Crystal  Symmetry  Functional  Mean longitudinal polar phonon [meV]
Ba1 Ca2 Sb2  P-3m1  r2SCAN+rVV10 and r2SCAN  19
Br4 Nb1  C2/m  r2SCAN+rVV10 and r2SCAN  22
Cu1 Se2 Y1  C2/m  DFT-r2SCAN  27
Ba1 O2 Sr1 Te2 Zn2  P3m1  DFT-r2SCAN  32